First-principles data

[r²SCAN ΔSCF on r²SCAN+rVV10 geometries] bare Mo(110) surface, C atom (in C10H14CuO4; bonded to O and 2 C, and to Mo of the surface; one of 2 alike) of the adsorbed product of the step Cu(acac)2 → Cu(acac)* + acac*, 0.89 nm⁻² coverage (remark: its lab check passed, but had no case like this; the product may have lower forms): C 1s core-level binding energy relative to EF (calibrated against one experimental peak) = 285.96 eV
[RPBE ΔSCF on r²SCAN+rVV10 geometries] NiSi(010) (clean surface, Pnma indexing, b = shortest axis), surface Si atom (bonded to 4 Ni and Si, and to N and Si of the adsorbate; 0.1 Å above the adsorbate-free surface's top heavy atom) beside intact adsorbed SiH3(NiPr2), 0.89 nm⁻² coverage (remark: its lab check passed, but had no case like this; the thin slab distorts; the surface is metastable, as it has a lower form): Si 2p3/2 core-level binding energy relative to EF (calibrated against one experimental peak) = 100.18 eV, binding energy offset of the silicon 2p3/2 photoemission peak from the substrate's own peak = 0.50 eV
[transition-state theory on r²SCAN+rVV10] amorphous HfO2 with 6.7 OH per 100 Å² of surface, reaction C5H7O2* + H2 → Hacac + H* at a full inhibitor layer of acetylacetone (enol) (bound by Hacac + OH* → C5H7O2* + H2O; 3.3 per nm²), 1.19 nm² periodic slab, gas held at 10 Pa (remark: this method missed its lab check on layers' densities and losses; a lower path may exist; no saddle was found; one patch of a glass that a learned potential made; the loss may only thin the layer): log10 of the site-normalized net reaction rate in s⁻¹ at 150 °C, with competing channels neglected = -21.6, log10 of the site-normalized net reaction rate in s⁻¹ at 250 °C, with competing channels neglected = -15.7, log10 of the site-normalized net reaction rate in s⁻¹ at 350 °C, with competing channels neglected = -11.8, log10 of the site-normalized net reaction rate in s⁻¹ at 450 °C, with competing channels neglected = -9.0
[PBEsol + Boltzmann transport with a constant relaxation time] Ca2Ge2Ni3 (Pmma), r2SCAN-optimized geometry with lattice parameters b < c < a (remark: the same calculation in r2SCAN missed its lab check on Hall coefficients for a constant mean free path; so anisotropic that a polycrystal's value can lie far from the mean): normal Hall coefficient at 295 K (low field along a, negative for n-type conduction) = -2.06 ×10⁻¹⁰ m³/C, low-field Hall coefficient R0 for H ∥ b at T = 295 K = 1.85 ×10⁻¹⁰ m³/C, ordinary Hall coefficient R0 in the low-field limit (T = 295 K, H ∥ c, negative for electrons) = 3.08 ×10⁻¹⁰ m³/C, ordinary RH at 295 K (low-field limit, directional average, negative if electron-like) = 0.957 ×10⁻¹⁰ m³/C
[r²SCAN ΔSCF on HSE06 geometries] amorphous SiO2 with a monoclinic ZrO2(001) overlayer, Si atom (bonded to 4 O at 1.60 to 1.62 Å; 5.8 Å into the amorphous SiO2 from the interface) in a stack (remark: atoms' shifts narrowly missed their lab check; one small model of the interface; the frozen core made Si's shifts 12% too large in test molecules): silicon 2p binding energy minus its average over the interior of the amorphous SiO2 layer = -0.17 eV
[r²SCAN+rVV10] atomic F adsorbed on hydroxylated α-Al2O3(1-102), with 4.1 terminal OH and 4.1 bridging OH per nm², adsorbate density 0.82 nm^-2 (remark: a bond of the surface opens): shortest bond from adsorbate F to surface Al = 1.73 Å, shortest O-H···F hydrogen bond length, from surface H to acceptor F = 1.91 Å
[HSE06 (relaxed in HSE06) + transition-state theory with r²SCAN prefactors] H_i in a-Ga-Zn-O (Ga:Zn = 5:1), 174-atom model no. 4 (remark: a learned potential made the glass; the activation energy is too high, to judge by measurements): activation energy for defect diffusion (charge +1, 100–400 °C) = 1.59 eV, log D0 (base 10, D0 in cm²/s) from the Arrhenius relation D = D0 exp(-Ea/kT), q = +1, 100 to 400 °C = -0.8
[PBEsol on HSE06 geometries] diamond cubic Si (Fd-3m), Ge on Si's site next to a vacancy of Si, charge -1, spin 3/2, about C3v symmetry (remark: such values missed their lab check; the ground state is unsure; not corrected for spin contamination; values under 150 MHz may be the supercell's): spin-spin contribution to the zero-field splitting D = 66 MHz, magnitude of the spin-spin contribution to the fine-structure parameter E = 0.00 MHz